First-principles data

Calculations on AgSn2Se3 (No. 15) with MACE-MPA-0 (machine-learned potential) yield a formation energy of -0.34 eV/atom. Calculations on AuPS2 (No. 6) with r2SCAN+D3(BJ) (remark: doubtful) yield a hole mass (harmonic mean over directions) of 0.820 m_e.